Within PBE0-D3(BJ)//ωB97X-D3(BJ), the gas-phase dissociative ionization e⁻ + Mo(O)Et → MoEt⁺ (rearranged) + O + 2 e⁻ (remark: not checked against measurements) is found to have a thermochemical threshold energy at 0 K of 12.51 eV.